Simulation summary

optB88-vdW//rev-vdW-DF2 run on reaction Ru(PhEt)(chd)* → Ru(cyclo[C(CHCH3)CHCHCHCHCH])(chd)* + H* on Ru(0001) precovered with 1.3 PhEt per nm², 1.59 nm² cell, PhEt: ethylbenzene, chd: 1,3-cyclohexadiene (remark: the same calculation in rev-vdW-DF2 missed its lab check on clean surfaces' barriers; any barrier to entering the layer is left out) finished: energy of the transition state relative to the gas-phase reactant = -0.89 eV
rev-vdW-DF2 run on dissociation of adsorbed CH₃OH into adsorbed CH₂OH and H on Mo(110) with 2.3 preadsorbed Cp ligands per nm², 1.75 nm² cell (remark: this method missed its lab check on clean surfaces' barriers; any barrier to entering the layer is left out) finished: energy of the transition state relative to the gas-phase reactant = 0.00 eV
r²SCAN+rVV10//rev-vdW-DF2 run on reaction AlCl* → Al* + Cl* on Al/Ni-terminated NiAl(110) precovered with 10.7 O per nm², 0.94 nm² cell (remark: the same calculation in rev-vdW-DF2 missed its lab check on clean surfaces' barriers; the surface itself rearranges; any barrier to entering the layer is left out; only an estimate, as no saddle converged) finished: energy of the transition state relative to the gas-phase reactant = -3.25 eV
RPBE//rev-vdW-DF2 run on Al(C₂H₅)₃* dissociation to Al(C₂H₅)₂* and C₂H₅* on the Al-terminated θ-CuAl₂(001) surface at an acac precoverage of 1.1 nm⁻², 1.83 nm² cell, acac: acetylacetonate finished: energy of the transition state relative to the gas-phase reactant = 0.25 eV
RPBE//rev-vdW-DF2 run on reaction Rh(acac)(cod)* → Rh(cod)* + acac* on Rh(111) precovered with 3.8 NH per nm², 1.57 nm² cell, acac: acetylacetonate, cod: 1,5-cyclooctadiene (remark: any barrier to entering the layer is left out; DFT didn't follow the whole path) finished: energy of the transition state relative to the gas-phase reactant = 1.74 eV
r²SCAN+rVV10//rev-vdW-DF2 run on decomposition of surface-bound H₂O to surface-bound OH and H on Ir(111) with 13.6 coadsorbed F atoms per nm², 1.03 nm² cell (remark: the same calculation in rev-vdW-DF2 missed its lab check on clean surfaces' barriers; any barrier to entering the layer is left out) finished: energy of the transition state relative to the gas-phase reactant = -0.20 eV
RPBE//rev-vdW-DF2 run on reaction C6H6* → CHCHCHCHCHCH* on Al-terminated γ-TiAl(110) finished: energy of the transition state relative to the gas-phase reactant = 2.39 eV
rev-vdW-DF2 run on the reaction TiCl4* → TiCl3* + Cl* on Si-terminated C54-TiSi2(111) precovered with 17.6 Ti per nm², 1.36 nm² cell (remark: this method missed its lab check on clean surfaces' barriers; the program warned about an electronic state) finished: energy of the transition state relative to the gas-phase reactant = -5.72 eV, energy of the transition state less that on the clean surface, both relative to the gas = -5.20 eV
r²SCAN+rVV10//rev-vdW-DF2 run on Si₂H₆(a) → SiH₃SiH₂(a) + H(a) on Si-terminated t-MoSi₂(112) predosed to a coverage of 7.3 O atoms/nm², 1.24 nm² cell (remark: the same calculation in rev-vdW-DF2 missed its lab check on clean surfaces' barriers; the layer has a lower arrangement that the search missed; the surface itself rearranges; counts from the reactant's rearranged layer; may include a further rebuilding of the surface; a lower path may have been missed; any barrier to entering the layer is left out) finished: energy of the transition state relative to the gas-phase reactant = -0.13 eV